First-principles data

MgSc5Ir4 (space group P4/mmm), (110) surface, 8.9 Å film | HISS (remark: doubtful: it includes the strain energy of another functional's geometry) | surface energy γ 1.94 J m-2
trigonal Nd2O2S (space group P-3m1), (10-11) facet, 9.0 Å thick layer | PBEsol | surface energy γ 1.29 J m-2
monoclinic Mg2Pd2Ga3 (space group C2/m), (001) facet, 6.2 Å thick layer | HSE06 (remark: doubtful: it includes the strain energy of another functional's geometry) | surface energy γ 1.41 J m-2
rhombohedral MgCrO3 (space group R-3), (0001) facet, 9.1 Å thick layer | MACE-MPA-0 (machine-learned potential) | surface energy γ 0.88 J m-2
full-Heusler ZrNi2In, (110) facet, 4.4 Å thick layer | r2SCAN | surface energy γ 1.61 J m-2
orthorhombic ScAlTa2O8 (space group Cmmm), (100) facet, 9.7 Å thick layer | HSE06 | surface energy γ 2.42 J m-2
Nb6Mo5Mn (space group Immm), (001) surface, 6.7 Å film | SevenNet-l3i5 (machine-learned potential) | surface energy γ 2.09 J m-2
tetragonal TaPt4 (space group I4/m), (101) facet, 13.3 Å thick layer | OFR2 (remark: doubtful: it includes the strain energy of another functional's geometry) | surface energy γ 2.36 J m-2